Calculated properties

[DFT-LDA] molybdenum triboride in No. 166: density of states within about 0.4 eV of the Fermi level = 0.118 states/eV per atom
[DFT (PBEsol)] CoNi3Al4 in No. 47, substitutional Au impurity at the Ni site (site 2 of 2), 1 in 12: density of states within about 0.4 eV of the Fermi level = 0.485 states/eV per atom, spin polarisation near the Fermi level = 0.03 %, net spin moment of the cell = 0.763 μB, largest spin moment on one atom = 0.188 μB
[r2SCAN meta-GGA] Ta5Nb2MoC8 in No. 12, neutral Nb on the Ta site (site 2 of 4), 32-atom cell: density of states within about 0.4 eV of the Fermi level = 0.310 states/eV per atom
[r2SCAN meta-GGA] L12 TiAl3 in Pm-3m, Mo substituting for Ti, 1 in 8: density of states within about 0.4 eV of the Fermi level = 0.548 states/eV per atom
[r2SCAN-L] Au4InP10 in No. 160, neutral missing Au atom (3-fold site), 30-atom cell: density of states within about 0.4 eV of the Fermi level = 0.313 states/eV per atom
[DFT-LDA] MoPt3 in No. 123, neutral missing Pt atom (next to 12 Pt), 36-atom cell: density of states within about 0.4 eV of the Fermi level = 0.878 states/eV per atom
[HSEsol] In5Al in No. 69, substitutional Ga impurity at the Al site, 1 in 4: density of states within about 0.4 eV of the Fermi level = 0.377 states/eV per atom
[DFT (PBEsol)] cubic inverse perovskite Ba3SnN, substitutional In impurity at the Sn site, 1 in 8: density of states within about 0.4 eV of the Fermi level = 1.078 states/eV per atom
[r2SCAN meta-GGA] Zr5O8 in R-3m: density of states within about 0.4 eV of the Fermi level = 0.216 states/eV per atom
[r2SCAN meta-GGA] YRh3B2 in No. 191, substitutional S impurity at the B site, 1 in 12: density of states within about 0.4 eV of the Fermi level = 0.334 states/eV per atom
[DFT (PBEsol)] Hf3MoN4 in No. 12: density of states within about 0.4 eV of the Fermi level = 0.416 states/eV per atom
[r2SCAN+D3(BJ)-ATM] ZrTa2AlC2 in No. 194 (remark: doubtful: the average over energy may be far from the value at the Fermi level itself, and can even change the other way): density of states within about 0.4 eV of the Fermi level = 0.265 states/eV per atom